Computed values

Q: What does ωB97X-D3(BJ) give for gaseous Ga(iPr)2⁻ (singlet, anion of: diisopropylgallium)?
A: The central atom–ligand distance d(Ga–C) is 2.111 Å and the angle C-Ga-C is 98 °.

Q: What does r2SCAN+rVV10 give for an interstitial Si atom (Si_{i}) in cristobalite-like germanium(IV) selenide in I-42d, no. 122?
A: The Bader charge on Si for defect charge state q = +2 is 0.89 e, the Bader charge on Si for defect charge state q = +1 is 1.77 e, the Bader charge on Si for defect charge state q = 0 is 1.60 e, the Bader charge on Si for defect charge state q = -1 is 1.65 e and the Bader charge on Si for defect charge state q = -2 is 1.37 e.

Task: estimate the r2SCAN+rVV10 result for polar orthorhombic (Pca21) Hf0.5Zr0.5O2 with Y on 12.5% of the cation sites and compensating vacancies on 3.12% of the O sites (stress-free, one quasi-random Hf14Zr14Y4O62 cell) (remark: not checked against measurements).
Answer: one third of the trace of the optical dielectric tensor 4.73

Task: estimate the scalar-relativistic ωB97M-V result for an isolated neutral S–K atom pair (ΔE = E_pair − ΣE_atom, lowest electronic state identified) (remark: not checked against measurements).
Answer: V(r = 1.6 Å) 7.239 eV, V(r = 1.8 Å) 2.408 eV, V(r = 2 Å) -0.287 eV and V(r = 2.2 Å) -1.702 eV